Computed values

Formula & Space group & System & Method & Remark & Result \\
\hline
ferroelectric o-phase (Pca21) Hf0.5Zr0.5O2 (001) layer between two grounded W (110) contacts & - & 8 cation planes, ordered alloy, bcc W strained to fit the film, single-domain abrupt model, P vs cubic fluorite, P↑ (bottom to top), one added H atom between cation planes 4 and 5 from the bottom, one per 79 Å², zero net charge, planes counted from the interface that P points away from & r2SCAN+rVV10 & not checked against measurements & layer-resolved density of states at E_F for cation layer 1 0.11 per eV per cation; layer-resolved density of states at E_F for cation layer 2 0.0068 per eV per cation; layer-resolved density of states at E_F for cation layer 3 0.00039 per eV per cation; layer-resolved density of states at E_F for cation layer 4 3.3e-05 per eV per cation; layer-resolved density of states at E_F for cation layer 5 6.2e-05 per eV per cation; layer-resolved density of states at E_F for cation layer 6 0.00067 per eV per cation \\
wurtzite AlN & P63mc & Si on Al's site next to Si on Al's site, charge 0, C1 but nearly Cs symmetry, atom: the defect's Si with the shorter distance to its nearest N, with 4 N as neighbours & DFT (r2SCAN) & - & largest eigenvalue of the on-site force-constant matrix (all other atoms held fixed) 36.9 eV/Å²; middle eigenvalue of the on-site force-constant matrix with all other atoms held fixed 29.3 eV/Å²; on-site force constant along the softest direction (all other atoms fixed) 27.8 eV/Å² \\
β-Si3N4(0001) terminated with 6.0 NH2 and 6.0 NH groups per nm² & - & reaction N-H* + TiBr4 → N-TiBr3* + HBr (first ligand exchange), slab area 1.50 nm² per cell & HSE06-D3(BJ)//r2SCAN+rVV10 & - & calculated E_gap (thin slab, incl. surface states, before reaction) 4.14 eV; highest occupied orbital energy E_HOMO of the unreacted slab (vacuum level at zero) -4.86 eV; E_LUMO − E_vac of the slab before reaction -0.72 eV; calculated thin-slab band gap with surface states for the product surface after any gaseous product has desorbed 2.44 eV; top of the slab's occupied states referenced to vacuum after the step once any gaseous product has left -5.74 eV; slab LUMO energy relative to vacuum after the reaction step (any gaseous product removed) -3.29 eV \\
amorphous Ga-Zn oxide (Ga:Zn = 5:1) & - & O atom (bonded to 3 Ga; to 2 Ga and 1 Zn without the defect; 3.62 Å from the defect) at interstitial H (charge -1; as a hydroxyl; nearest metals Ga at 2.5 Å, Ga at 2.8 Å, Ga at 2.8 Å, Ga at 2.8 Å and Zn at 3.2 Å) & DFT (r2SCAN) & not checked against measurements; a learned potential made the glass; metals trap two of the electrons; without the cell's charged background, about 0.2 eV higher per unit of positive charge; with the core hole its sign may differ & O 1s XPS binding energy shift (initial-state approximation) referenced to the mean of all O sites in the defect-free film -0.25 eV; initial-state O 1s core-level binding energy shift relative to the same atom in the defect-free structure 0.38 eV \\